{"compound": "one strontium atom on free-standing graphene with a six-atom hole (one ring) whose 6 rim atoms are replaced by oxygen", "method": "HSE06+rVV10 on r2SCAN+rVV10 geometries", "remark": "the same calculation in r2SCAN+rVV10 missed its lab check", "E_bind at the most favourable binding site, free-atom reference, positive when bound [eV]": 2.06, "relative energy of the deepest site (zero: adatom on pristine sheet) [eV]": -1.04}
{"compound": "nitrogen substituting for oxygen in amorphous InGaZnO₄ with a low density of 5.24 g/cm³", "system": "at an O site originally bonded to Ga at 1.82 Å, In at 2.15 Å, In at 2.19 Å", "method": "HSE06 (relaxed in HSE06)", "remark": "a learned potential made the glass; not checked against measurements, and a related check on crystals missed; the RPA puts such levels lower in energy; one site in one model", "(+1/-1) transition level below the conduction band [eV]": 0.95}
{"compound": "amorphous In-Ga-Zn oxide (In:Ga:Zn = 3:1:2)", "system": "In atom (bonded to 6 O; 3.65 Å from the defect) at an O vacancy holding two H (charge 0; as two H on metals; the missing O was bonded to 1 In, 1 Ga and 2 Zn; nearest metals Zn at 1.9 Å, Ga at 1.9 Å, Zn at 2.2 Å, In at 2.8 Å and Ga at 3.4 Å)", "method": "HSE06 on r2SCAN geometries", "remark": "such values missed their lab check, which had only other elements; a learned potential made the glass", "¹¹⁵In NMR quadrupolar coupling parameter C_Q [MHz]": -305}
{"compound": "hydroxylated α-Al2O3(0001), with 15.3 bridging OH per nm²", "system": "reaction O-H* + SiMe3Cl → O-SiMe3* + HCl (first ligand exchange), 1.37 nm² cell", "method": "r2SCAN+rVV10", "remark": "not checked against measurements", "adsorption energy prior to reaction, negative for binding [eV]": -0.52, "E_rxn (separated products vs. separated reactants) [eV]": 0.29, "reaction energy at the most stable site found, from separated reactants to separated products [eV]": 0.13}
{"compound": "H-passivated Ge(111)", "system": "reaction Si2H6(g) + H* → SiH3* + SiH4(g) (exchange with a surface group; the molecule's Si atom gives one of its own H atoms to the leaving group, and takes the surface's) at a surface Ge atom, 1.25 nm² cell", "method": "transition-state theory on RPBE//r2SCAN+rVV10", "remark": "not checked against measurements; a higher saddle may lie on the way", "log10 of the number of barrier crossings per second per free site from the gas at 1 Torr, 300 °C": -15.1, "log10 of the number of barrier crossings per second per free site from the gas at 1 Torr, 400 °C": -12.4, "log10 of the number of barrier crossings per second per free site from the gas at 1 Torr, 500 °C": -10.4}
{"compound": "gas-phase reaction Al(CH2CHCH2)(N(CH3)2)2 → Al(N(CH3)2)2 + CH2CHCH2", "method": "optB88-vdW//PBE0-D3(BJ)", "remark": "not checked against measurements", "ΔH_rxn at 298 K [kJ/mol]": 258.4}
{"compound": "the reaction C2* → 2 C* on Al/Rh-terminated RhAl(110)", "method": "harmonic transition-state theory on r2SCAN+rVV10//rev-vdW-DF2", "remark": "the same calculation in rev-vdW-DF2 missed its lab check on barriers; only an estimate, as no saddle converged", "log10 kf(200 °C) in s⁻¹": -18.7, "log10 kf(300 °C) in s⁻¹": -13.2, "log10 kf(400 °C) in s⁻¹": -9.2, "common logarithm of the rate constant of the back reaction in s⁻¹ per site, at 300 °C and unit coverages": 4.6}
{"compound": "Ru(0001)-(2×2) with 0.25 ML of O in hcp sites", "system": "Ti atom (in ITi; bonded to I, and to 2 O and 2 Ru of the surface) of reacted TiI4 (split into ITi (on O and Ru) and 3 × I (on Ru)), coverage 0.99 per nm²", "method": "PBEsol ΔSCF on r2SCAN+rVV10 geometries", "remark": "its lab check passed, but had no case like this; its calibration, in a metal, may not carry over; other products may be lower; less sure for a transition metal in a compound", "Ti 2p3/2 BE (vs. EF, one-point calibration to experiment) [eV]": 454.70}
{"compound": "gaseous titanium tetrafluoride (TiF4)", "system": "Ti atom (bonded to 4 F), isolated molecule", "method": "r2SCAN+rVV10", "bond distance R(Ti–F) [Å]": 1.75}
{"compound": "hydrogen-terminated Si(001)-2×1 surface", "system": "reaction SiHSiH3(g) + H* → SiH2(SiH3)* (insertion in a surface bond) at a surface Ge atom next to Si, 2.36 nm² cell", "method": "HSE06-D3(BJ)//r2SCAN+rVV10", "remark": "not checked against measurements; a structure isn't fully relaxed", "energy of the product relative to the separated reactants [eV]": -3.26}
{"compound": "a-SiO₂ (4.1 OH/nm²)", "system": "reaction [C4H10O2Si]H* + HfCl4 → [C4H10O2Si]HfCl3* + HCl at a full inhibitor layer of butyltrihydroxysilane (bound by Si(nBu)(OH)3 + H* → SiC4H11O2* + H2O; 2.8 per nm²), less one molecule per cell,, 1.45 nm² cell", "method": "optB88-vdW//r2SCAN+rVV10", "remark": "not checked against measurements; one patch of a glass that a learned potential made; the slab has a lower form", "ΔE‡ relative to the separated reactants [eV]": -1.05, "energy barrier with respect to the adsorbed state [eV]": 0.65, "reaction energy from the separated reactants to the adsorbed products [eV]": -1.15, "reaction energy including product desorption, relative to the separated reactants [eV]": -0.81}
{"compound": "the reaction SiBr2Cl* → SiBrCl* + Br* on Si-terminated C54-TiSi2(111)", "method": "optB88-vdW//rev-vdW-DF2", "remark": "the same calculation in rev-vdW-DF2 missed its lab check", "activation energy from the adsorbed reactant [eV]": 0.13}
{"compound": "SiFI2 adsorbed on Ni/Si-terminated NiSi(111)", "method": "rev-vdW-DF2", "net Bader charge of the adsorbate [e]": -0.11, "Δφ on adsorption at 1.16 nm² per adsorbate [eV]": 0.03, "highest unscaled harmonic adsorbate frequency ω_max [cm-1]": 825}
{"compound": "organosilicate glass (SiCOH) with one methyl group to three Si (modelled as Si30C10O55H30)", "system": "reaction Si-CH3 + H2O → Si-OH + CH4 of one molecule with one Si-CH3 bond, at one 1.83 Å bond picked as typical, with the attacked Si bonded to 3 O and 1 C, and the leaving C to 3 H and 1 Si at angles of 110°, 111° and 111° to the bond, before the molecule comes", "method": "r2SCAN+rVV10", "remark": "the glass is a bond-switching model", "atoms-in-molecules (AIM) charge on the Si undergoing attack [e]": 3.15, "QTAIM charge of the leaving C atom [e]": -0.80}
{"compound": "cubic Y2O3", "space_group": "Ia-3", "system": "F on O's site next to N on O's site, in its lowest form at each charge", "method": "r2SCAN", "remark": "not checked against measurements", "lowest principal value of the force dipole tensor at defect charge q = 0 (positive when it dilates the crystal) [eV]": 2.2, "median of the three elastic dipole tensor eigenvalues for the defect with charge 0 (positive when the crystal tends to expand) [eV]": 3.1, "P1 in the 0 charge state (elastic dipole principal values ordered P1 ≥ P2 ≥ P3, positive for dilatation of the crystal) [eV]": 5.3}
{"compound": "interstitial B at the coincidence interface of tetragonal MoSi2(110) with Ti-terminated TiN(111)", "system": "one solute atom per 0.71 nm², matched at 4:9 surface cells, rotated by 0.1°, TiN strained by 0.9% and 0.6%", "method": "r2SCAN", "remark": "not checked against measurements; an idealized interface, with no sites tried inside the TiN", "lowest segregation energy relative to an interstitial site in bulk MoSi₂ (negative = favored) [eV]": -1.91}